DFT results

| Compound | Symmetry | Theory | Result |
|---|---|---|---|
| WTeO6 | R-3, rhombohedral | r2SCAN | density ρ 6.95 g/cc; decomposition energy ΔEd (compound minus competing phases) 22 meV per atom; cohesive energy per atom 5.01 eV per atom |
| La2RuOs3 | R-3m, rhombohedral | r2SCAN | density ρ 13.68 g/cc; cohesive energy per atom 6.49 eV per atom; total DOS at the Fermi energy 1.069 per eV per atom |